{"compound": "silver hexacyanocobaltate-II", "method": "GGA-PBEsol", "formation enthalpy [eV/atom]": 0.44}
{"compound": "RhScSi2", "space_group": "Pnma, #62", "method": "GGA-PBE", "formation enthalpy [eV/atom]": -0.92}